Calculated properties

HSE06 ΔSCF on r2SCAN geometries run on low-density a-InGaZnO₄ (ρ = 5.24 g/cm³), In atom (neighbours O at 2.00, 2.03, 2.15 and 2.20 Å; nearest metal Zn at 3.11 Å; 2.33 Å from the defect) at an O vacancy (charge +2; the missing O was bonded to 1 In, 1 Ga and 1 Zn; nearest metals In at 2.3 Å, Zn at 2.4 Å, Ga at 2.8 Å, In at 3.1 Å and Ga at 3.4 Å) (remark: not checked against measurements; a learned potential made the glass; without the cell's charged background, about 0.2 eV higher per unit of positive charge) finished: indium 3d core-level binding energy minus its mean value in the film without defects = 1.33 eV
PBEsol + Boltzmann transport with a constant mean free path run on orthorhombic Y₂Ni₃Si₅ [Ibam], r2SCAN structure, axes c < a < b (remark: the same calculation in r2SCAN missed its lab check) finished: ordinary Hall coefficient R_0 at 295 K in a weak field parallel to a (negative for electron-like carriers) = 6.70 ×10⁻¹⁰ m³/C, initial slope dρ_H/dB of the ordinary Hall resistivity for B ∥ b at 295 K (negative if electron-like) = 8.65 ×10⁻¹⁰ m³/C, ordinary part of the weak-field Hall coefficient at 295 K for H//c (R_H < 0 if electron-like) = 9.48 ×10⁻¹⁰ m³/C, ordinary Hall coefficient R_0 in the weak-field limit at 295 K, averaged over directions (negative for electron-like carriers) = 8.28 ×10⁻¹⁰ m³/C
PBEsol on HSE06 geometries run on beta-Ga₂O₃ [C2/m], (N_O–V_Ga) defect complex, charge -1, spin 1/2, on the Ga site with 4 O at a mean 1.84 Å and the O site with 3 Ga at a mean 1.87 Å, about C1 symmetry, nucleus: Ga with 5 O at 1.92 to 2.01 Å and 1 N at 2.12 Å, part of the defect, 2.12 Å from the atom with the most spin (remark: this charge is never the stable one; the isotropic part lacks core polarization) finished: isotropic hyperfine parameter a(⁶⁹Ga) = -46.3 MHz, axial hyperfine coupling constant b of ⁶⁹Ga (with A∥ = a + 2b) = -0.33 MHz
a collision-limit estimate on r2SCAN-D4//PBE0-D3(BJ) run on gas-phase reaction Ti(NMe2)3(Me-amd) → Ti(NMe2)2(Me-amd) + NMe2, Me-amd: N,N'-dimethylacetamidinato (remark: not checked against measurements) finished: log10 of an upper bound on the high-pressure rate constant in s⁻¹ at 200 °C = -9.4, log10 of an upper bound on the high-pressure rate constant in s⁻¹ at 300 °C = -4.2, log10 of an upper bound on the high-pressure rate constant in s⁻¹ at 400 °C = -0.6
ωB97M-V/SMD//B3LYP-D4 with 12 explicit outer waters plus a DLPNO-CCSD(T) correction found without them run on formation of [TiO(C₂H₄O₂)(H₂O)₄]²⁺ from [TiO(H₂O)₅]²⁺ and C₂H₄O₂ in aqueous solution with release of H₂O, ligand, in any protonation state: acetate (remark: not checked against measurements, and ωB97M-V/SMD's mean absolute error on binding constants is 1.8 log units) finished: log K_eq at 25 °C = -1.3
PBEsol run on noncentrosymmetric orthorhombic Pca2₁ polymorph of HfO₂, (001) film at +3% biaxial strain, single domain, axis 1 the long one and 3 along the polarization as counted from fluorite (remark: not checked against measurements) finished: piezoelectric modulus e33 = -2.41 C m⁻², piezoelectric modulus e31 = -3.92 C m⁻², piezoelectric modulus e32 = -2.13 C m⁻², piezoelectric modulus e15 = -0.81 C m⁻², piezoelectric modulus e24 = 0.32 C m⁻²
ωB97M-V//PBE0-D3(BJ) run on gas-phase reaction Ti(CH3CH(CH3)O)4 → Ti(CH3CH(CH3)O)3(CH3) + CH3CHO (remark: not checked against measurements) finished: molar enthalpy of reaction at 298 K = 187.5 kJ/mol
r2SCAN + Boltzmann transport with a constant relaxation time run on tetragonal YAg₂ [I4/mmm], r2SCAN structure (remark: this method missed its lab check on Hall coefficients for a constant mean free path) finished: ordinary Hall coefficient R_0 at 295 K in a weak field parallel to a (negative for electron-like carriers) = -3.60 ×10⁻¹⁰ m³/C, ordinary part of the weak-field Hall coefficient at 295 K for H//c (R_H < 0 if electron-like) = 1.16 ×10⁻¹⁰ m³/C, ordinary Hall coefficient R_0 in the weak-field limit at 295 K, averaged over directions (negative for electron-like carriers) = -2.02 ×10⁻¹⁰ m³/C